HSE06 run on Ba2 Pt1 S3 in Immm, no. 71 finished: calculated band gap = 0.16 eV
HSE06 run on Cd1 Rb1 Se3 Y1 in Cmcm, no. 63 finished: calculated band gap = 3.00 eV
HSE06 run on Li1 P1 Sr1 in P-6m2, no. 187 finished: calculated band gap = 1.44 eV
HSE06 run on B3 F1 O10 Pb6 in Pbcm, no. 57 finished: calculated band gap = 3.85 eV
HSE06 run on At1 Bi1 O1 in R-3m, no. 166 finished: calculated band gap = 1.69 eV
HSE06 run on Pb2(BO3)I in P321 finished: calculated band gap = 3.88 eV
DD-r²SCANH with spin-orbit coupling run on Rb2BaCeO4 in C2/m finished: calculated band gap = 5.12 eV
HSE06 run on O13 P4 Y2 in C2221, no. 20 finished: calculated band gap = 7.61 eV